MgZn2-type YRe2; AM05; N(E) within ~0.4 eV of E_F 0.752 states/eV per atom
orthorhombic WMo7N8 (Pmm2, #25), neutral nitrogen vacancy (V_N) (site 4 of 4), 32-atom supercell; DFT (PBEsol); N(E) within ~0.4 eV of E_F 0.413 states/eV per atom
β-MoGe2 (I4/mmm, #139), lead on the molybdenum site (Pb_Mo), (001)-oriented, in-plane biaxial strain of +1%, 1 of 9 sites doped; optB88-vdW; N(E) within ~0.4 eV of E_F 0.327 states/eV per atom
SrCu2Sb2 (P4/nmm), neutral Sr vacancy, 30-atom cell; DFT (PBEsol); N(E) within ~0.4 eV of E_F 0.335 states/eV per atom